DFT results

SOGGA run on VS (vanadium monosulfide) [P6_3mc, #186], spins parallel finished: net magnetic moment = 1.13 μB/atom
GGA-PBEsol run on NaTe [P63/mmc], at 0.5 GPa finished: volume = 30.9 Å³/atom